DFT results

With r²SCAN+rVV10, we obtain for orthorhombic GeAsSe (Amm2) a static dielectric constant κ of 10.7.
Calculations on tetragonal BaHfN$_2$ (P4/nmm) with r2SCAN yield a static dielectric constant κ of 27.6.
Calculations on monoclinic Sr$_4$Re$_7$O$_{28}$Cl (P2) with r2SCAN yield a static dielectric constant κ of 4.6.
Calculations on triclinic Na$_2$Be$_3$Al$_2$F$_{14}$ (P1) with r²SCAN+rVV10 yield a static dielectric constant κ of 4.0.